Simulation summary

## monoclinic zirconium(IV) oxide [P21/c], Ag_Zr defect, charge -3
r²SCAN results
Bader charge of one O atom 2.3 Å from the defect center (lower value of the 2 types at that distance): -1.30 e
mean net Bader charge of 2 oxygen atoms located 2.3 Å from the center of the defect (algebraically higher of 2 site types there): -1.23 e
average Bader charge of 3 O atoms 2.5 Å from the defect center (lower-valued of 2 types at that distance): -1.31 e
q_Bader(O) for one atom 2.5 Å from the defect center (higher of 2 distinct values at this distance): -1.25 e
q_Bader(Zr) for one atom 3.3 Å from the defect center: 2.64 e
mean QTAIM charge q(Zr) of 3 atoms 3.4 Å from the centre of the defect: 2.65 e

## copper [Fm-3m], Co-S pair (Co on Cu's site and S on Cu's site), 108-site supercell
r²SCAN results
Co–S distance in the lowest-energy configuration found: 2.36 Å

## TaAl3 [I4/mmm], D022 structure, in tension along [111], other stresses relaxed
r²SCAN results
remark: past the first instability in r2SCAN
lowest phonon frequency at 15% tensile strain (small-supercell wavevectors, translational modes excluded, negative if imaginary): -1.43 THz
lowest phonon frequency at 17.5% tensile strain (small-supercell wavevectors, translational modes excluded, negative if imaginary): -2.49 THz

## thermal ALD of Co on Co(0001) from CoCp2, then H2O, doses: 10 Pa for 2 s then 100 Pa for 10 s, with 5 s purges
a mean-field microkinetic model on r²SCAN+rVV10//rev-vdW-DF2 (worse than guessing on published processes) results
remark: this model missed its lab check; the model has no sink for the precursor's carbon, so any that stays limits growth; no sign that the precursor is stable
T_max of the ALD window (temperature scan from 50 to 400 °C): 400 °C

## surface obtained by adsorbing 7.0 HBr per nm² on the bare (001) face of anatase TiO2, 1.28 nm² cell
r²SCAN+rVV10 results
remark: a rebuilt layer, which a real surface needn't reach; from a provisional projection; the starting surface has a lower form
avg. ICOHP(O–Ti) before modification (intact back bonds, lifted surface O bound to 2 added H): -2.69 eV
⟨ICOHP⟩ of intact O–Ti back bonds after modification (lifted surface O carrying 2 added H): -3.04 eV

## MgZn3Se4 [P-43m], Na on Zn's site, an ordered alloy
HSE results
dNN(Na–Se) at q = +1: 2.59 Å
off-centre displacement of the Na atom at charge +1: 0.76 Å
dNN(Na–Se) at q = 0: 2.69 Å
off-centre displacement of the Na atom at charge 0: 0.14 Å
dNN(Na–Se) at q = -1: 2.68 Å
off-centre displacement of the Na atom at charge -1: 0.02 Å

## amorphous oxide of In and Ga in the atomic ratio 1:2, Ga atom (neighbours O at 1.87, 1.96, 1.97 and 2.00 Å; H at 1.70 Å; nearest metal Ga at 3.04 Å; 1.7 Å from the defect) at an O vacancy holding one H (charge -1; as H on metal; the missing O was bonded to 3 In and 1 Ga; nearest metals Ga at 1.8 Å, In at 2.2 Å, In at 2.4 Å, In at 2.7 Å and Ga at 2.8 Å)
r²SCAN ΔSCF results
remark: not checked against measurements; a learned potential made the glass; metals trap two of the electrons, and in HSE06 such forms are almost never as stable as charge +1; includes a lasting rearrangement of the glass; without the cell's charged background, about 0.2 eV higher per unit of positive charge
Ga 2p binding energy relative to the average for gallium in the defect-free film: 0.33 eV

## InGaZnO4 [P2/m], F on O's site next to interstitial F, with its cations ordered, on the O site with 2 Ga + 2 Zn neighbours at a mean 1.99 Å, net spin 1 μB at charge +1 and 0 μB at charge 0
HISS results
remark: such barriers missed their lab check, and real ones can be far lower
electron capture barrier Eb (classical, CCD, initial charge state q = +1): 0.22 eV
Marcus barrier for electron capture in charge state +1: 0.41 eV
classical hole trapping barrier from configuration-coordinate potential energy curves, defect charge 0 before capture: 0.04 eV
Marcus activation energy for hole capture by the defect in charge state 0: 0.06 eV